ωB97M-V/SMD//B3LYP-D4 with no outer waters gives Sn(NO3)(H2O)3⁺ (aq) (roughly square pyramidal, singlet, ligand bound by 2 O; ligand, in any protonation state: nitrate) a lowest Wiberg bond order from Sn to the ligand's O of 0.09, a highest Wiberg bond order from Sn to the ligand's O of 0.36, a lowest Sn–H2O bond order (Wiberg) of 0.26 and a highest Wiberg bond index (WBI) between Sn and a coordinated water molecule of 0.34.